r2SCAN+D3(BJ) gives Se1 Te1 Ti1 (space group P2₁/m) (on the lattice of HfSeTe) a density of states within about 0.2 eV of the Fermi energy of 0.338 states/eV per atom. PBEsol gives Cr5 In1 S8 (space group C2/m) a calculated band gap Eg of 0.00 eV. HSE06 predicts that B1 Fe2 Ni1 (space group I4̄) (+4.5% uniaxial strain along [100]) has a calculated band gap Eg of 0.00 eV. r²SCAN predicts that Ga7 Pt2 Sc1 (space group I4/mmm) (+2.4% biaxial strain in the (110) plane) has a density of states within about 0.2 eV of the Fermi energy of 0.255 states/eV per atom and a mean in-plane stress σ∥ (positive = tensile) of 3.545 GPa. SevenNet-l3i5 (machine-learned potential) gives Cl1 Cu1 La1 O7 Sb2 (space group P4/mmm) an elastic tensor component C44 of 18.85 GPa, a Voigt-Reuss-Hill Poisson ratio ν_VRH of 0.362, a longitudinal wave velocity of the polycrystalline aggregate of 5.789 km/s, a transverse wave speed cT in a polycrystalline solid of 2.694 km/s and a θD from the mean sound velocity of 365.1 K. r²SCAN gives As2 Ca1 La1 Pd2 (space group P3̄m1) a ΔEf of -1.26 eV per atom. r²SCAN predicts that Al2 Cd3 Sr1 (space group P6/mmm) (on the lattice of SrAg3Al2) has an elastic tensor component C33 of 176.8 GPa, an elastic tensor component C44 of 41.15 GPa, a Voigt-Reuss-Hill Poisson ratio ν_VRH of 0.293, a longitudinal wave velocity of the polycrystalline aggregate of 4.765 km/s, a transverse wave speed cT in a polycrystalline solid of 2.579 km/s and a θD from the mean sound velocity of 312.3 K. SevenNet-l3i5 (machine-learned potential) predicts that Al1 Na1 Si1 Te4 (space group I4̄) has an atomic volume of 35.5 Å^3/atom. SevenNet-l3i5 (machine-learned potential) gives Co2 Mn1 Se4 (space group C2/m) a ΔEf of -0.32 eV per atom. PBEsol+SOC gives Bi1 F6 Tl1 (space group R3̄) a directionally averaged hole effective mass (harmonic mean) of 2.889 m0. N12 gives In1 S1 Sc2 (space group R3m) an atomic volume of 20.1 Å^3/atom. vdW-DF2 predicts that B1 In4 P5 (space group R3m) has a density of states within about 0.2 eV of the Fermi energy of 0.040 states/eV per atom.